Computed values

r2SCAN meta-GGA gives a (0 0 1)-oriented surface of orthorhombic Ca₃MgGeN₄ (space group Pnna) an ionization energy of 3.29 eV. r2SCAN meta-GGA gives a (1 1 0)-oriented surface of orthorhombic Ti₂Nb₂O₉ (space group Pmmn) an ionization energy of 7.28 eV. r2SCAN meta-GGA gives a (0 1 1)-oriented surface of triclinic sodium orthostannate (space group P1̄) an ionization energy of 4.78 eV. r2SCAN+rVV10 predicts that the (010) surface of BaTiTeO6 (space group Pmc21) has an ionization energy of 6.37 eV. r2SCAN+rVV10 gives a (1 0 0)-oriented surface of rock-salt magnesium telluride an ionization energy of 5.17 eV. r2SCAN+U gives a (0 1 0)-oriented surface of orthorhombic Sr₄Mn₃O₁₀ (space group Cmce) an ionization energy of 4.33 eV. r2SCAN meta-GGA predicts that a (0001)-oriented surface of mazorite (barium orthophosphate) has an ionization energy of 4.50 eV. r2SCAN+U gives the (10-10) surface of WO3 (space group P63/m) an ionization energy of 8.95 eV. r2SCAN+rVV10 gives a (0001)-oriented surface of rhombohedral InGeSe (space group R3̄m) an ionization energy of 5.73 eV. r2SCAN meta-GGA predicts that a (1 1 0)-oriented surface of cubic Li₂CuSb (space group F4̄3m) has an ionization energy of 3.38 eV. r2SCAN meta-GGA gives a (1 1 0)-oriented surface of tetragonal lead dioxide (space group I4/m) an ionization energy of 7.94 eV. r2SCAN meta-GGA predicts that a (1 1 0)-oriented surface of monoclinic RbHgAlSe₃ (space group P2₁/c) has an ionization energy of 4.99 eV. r2SCAN meta-GGA predicts that a (0 0 1)-oriented surface of tetragonal DyBi₂O₄I (space group P4/mmm) (remark: 4f levels left out) has an ionization energy of 6.78 eV. r2SCAN meta-GGA gives a (011̄2)-oriented surface of rhombohedral lutetium scandate (space group R3̄) an ionization energy of 5.18 eV. r2SCAN meta-GGA gives a (2 1 1)-oriented surface of monoclinic Zr₂TiO₆ (space group P2₁/c) an ionization energy of 6.80 eV. r2SCAN+rVV10 gives the (0001) surface of ZnPdO3 (space group R-3) an ionization energy of 6.71 eV. r2SCAN meta-GGA predicts that a (1 0 0)-oriented surface of monoclinic Ba₂LaLuGa₂O₈ (space group P2₁) has an ionization energy of 5.83 eV. r2SCAN meta-GGA predicts that a (0 0 1)-oriented surface of matlockite-type lead fluorobromide has an ionization energy of 7.44 eV. r2SCAN+rVV10 predicts that a (0 1 0)-oriented surface of orthorhombic CuHg₂CdGaTe₅ (space group C222₁) has an ionization energy of 4.93 eV. r2SCAN meta-GGA predicts that the (010) surface of K4ZnSeS2 (space group P-1) has an ionization energy of 3.02 eV. r2SCAN meta-GGA predicts that a (1 0 0)-oriented surface of cubic NiPd₃O₈ (space group P4₃32) (no spin) has an ionization energy of 6.41 eV. r2SCAN meta-GGA predicts that the (102) surface of CuGaSi2As4 (space group I-42m) has an ionization energy of 4.94 eV. r2SCAN meta-GGA predicts that a (1 0 0)-oriented surface of monoclinic Al₂Zr₂GeO₆(BO₃)₂ (space group C2) has an ionization energy of 7.58 eV. r2SCAN meta-GGA gives a (0001)-oriented surface of hexagonal Cs₅SiAs₃ (space group P6̄2m) an ionization energy of 1.31 eV.